Calculated properties

PBEsol on r2SCAN geometries gives Nb on Pt's site in PtAl2 (Fm-3m) (remark: not checked against measurements) a solution energy of Nb relative to bulk Nb and bulk Pt of 4.69 eV.